Simulation summary

Crystal	Space group	System	Functional	Result
CsTa68S8	No. 65	-	r²SCAN	volume per atom 18.5 Å³/atom
MgPdUO6(0001) surface	No. 149	-	r²SCAN	ionization potential 8.02 eV
NiIr4	No. 87	-	r²SCAN	ρ 20.23 g/cm3; energy relative to competing phases 17 meV atom⁻¹; cohesive energy per atom 6.62 eV/atom; DOS(EF) 1.01 per eV per atom
PdAu2(031) surface	No. 71	-	r²SCAN	surface energy γ 1.15 J/m^2
SbTe2	P-3m1	-	r2SCAN+rVV10	formation energy from the elements -0.04 eV/atom
GaCr2VO6	No. 15	-	HSE	formation energy from the elements -2.34 eV/atom
Mg5PtV12O36	P-1	-	r²SCAN	calculated band gap 1.21 eV
K4Ge3Si20	No. 223	-	r²SCAN	net spin moment 0.00 μB per atom
AcAs	Fm-3m	-	r2SCAN+rVV10	volume per atom 33.0 Å³/atom
CaNi7Pt48Zn7Sn	No. 216	-	r²SCAN	formation energy from the elements -0.25 eV/atom
Ti6WN8	No. 225	rich: N	r²SCAN	surface energy of the most stable facet and termination in the N-rich limit 1.11 J/m^2; WF of the most easily formed facet in its most stable termination at the nitrogen-rich chemical potential limit 3.48 eV
Lu8Sc7In4HfN20	No. 160	-	r²SCAN	shear elastic modulus 135 GPa; E 331 GPa